Computed values

Crystal  Symmetry  System  Functional  Result
ordered Ba₀.₅Sr₀.₅O₂  C2/m, monoclinic  -  SevenNet-0 (machine-learned potential)  compression modulus 55 GPa
La₂Pt₃Sn₄Zn  P-4m2, tetragonal  (001) in-plane biaxial strain of +1.5%  DFT (r2SCAN)  density of states N(E) averaged over approximately E_F ± 0.2 eV 0.394 states/eV per atom; average in-plane stress (tensile positive) 1.422 GPa